DFT results

1. EuPb2P2 (R-3m): r²SCAN+rVV10 shortest Pb–P distance 2.78 Å, shortest Eu–P distance 2.97 Å
2. monoclinic Bi2Sr2O5 (P21/m): r2SCAN rigidity modulus 28.4 GPa, elastic modulus 71.5 GPa, Poisson's ratio (μ) 0.26, D_calc 6.55 g/cc, B 46.5 GPa, elastic anisotropy index Aᵁ 0.59; vs measured: Bi2Sr2O5 (phase not stated): density = 6.628 g/cm³ (from XRD lattice parameters)
3. orthorhombic TeO2 (tellurium dioxide) (Pmc21): HSE06 theoretical bandgap 4.31 eV; vs measured: TeO2 (amorphous): optical gap = 3.79 eV (UV optical absorption)
4. monoclinic Cu5O13P3 (P21/m): r2SCAN 3d-projected local density of states at the Fermi level per eV per copper atom 0.24, 3p-projected local density of states at the Fermi level per eV per phosphorus atom 0.004, 2p-projected local density of states at the Fermi level per eV per oxygen atom 0.13
5. Mo4Rh3Ir2 (C2/m): r2SCAN cell volume per atom 14.6 Å3/atom
6. hexagonal Bi2IrHf6 (P-62m): r2SCAN formation energy from the elements -0.43 eV/atom
7. orthorhombic AlCu14Co (Amm2): r2SCAN Co 3d PDOS per atom integrated over occupied states 7.9, cobalt 3d band centre (filled states only, Fermi level at zero) -2.18 eV, Cu 3d PDOS per atom integrated over occupied states 9.8, copper 3d band centre (filled states only, Fermi level at zero) -3.11 eV, Al 3p PDOS per atom integrated over occupied states 2.8, aluminum 3p band centre (filled states only, Fermi level at zero) -4.24 eV
8. monoclinic CdSbO2F (P21/m): r²SCAN+rVV10 shifted to the HSE06 gap n(0) 1.99, electronic contribution to the dielectric constant 3.97, 589 nm refractive index 2.06, Δn(λ → ∞) 0.102, birefringence at 589 nm 0.112, Vd 20
9. CaLa2Rh9 (R-3m): r2SCAN cell volume per atom 17.9 Å3/atom
10. BaGe2O2N2 (Pbcn): r2SCAN energy separation between the two highest valence bands 0.00 eV
11. monoclinic GaMg2Ca8 (C2/m): r2SCAN formation energy from the elements -0.11 eV/atom
12. Sc4CoAs (Pnma): r2SCAN ρλ along the worst axis 230 ×10⁻¹⁶ Ω m², current spin polarization 14 %
13. triclinic C4N2S6F16As2 (P-1): r²SCAN+rVV10 energy separation between the two highest valence bands 1.66 eV
14. monoclinic TlKTeSe4 (Cm): r2SCAN r²SCAN bandgap excluding SOC 0.83 eV
15. monoclinic SnTiZr2O8 (P2): HSE06 theoretical bandgap 4.62 eV
16. LaIn2Sb (P4/mmm): r²SCAN+rVV10 minimum In–In interatomic distance 3.31 Å, shortest La–Sb distance 3.31 Å
17. rhombohedral PbRb4Br6 (R-3c): r²SCAN+rVV10 CBM effective mass 3.00 m_0
18. Sc6InGa2 (Immm): r2SCAN ρλ along the worst axis 60.5 ×10⁻¹⁶ Ω m²
19. orthorhombic TiRbCl5 (Imm2): r²SCAN with spin–orbit coupling valence-band spin splitting 0.00 meV, conduction-band spin splitting 4 meV
20. triclinic C10H20MgO12 (P-1): r²SCAN+rVV10 hull distance 123 meV per atom, crystal binding energy relative to isolated atoms 4.54 eV/atom, D_calc 1.67 g/cc
21. KTl2WCl8 (P2/m): r²SCAN+U+rVV10 theoretical bandgap 0.78 eV
22. tetragonal Ir2V2La (I4/mmm): r2SCAN real part of the dielectric function at 633 nm 3.5, imaginary part of the dielectric constant at a wavelength of 633 nm 24
23. AgPdTe2 (Pmma): r2SCAN imaginary part of the interband dielectric function at 3 eV 4.0, imaginary part of the interband dielectric function at 5 eV 6.9
24. Li2CdFeCl6 (P1): HSE06 theoretical bandgap 3.79 eV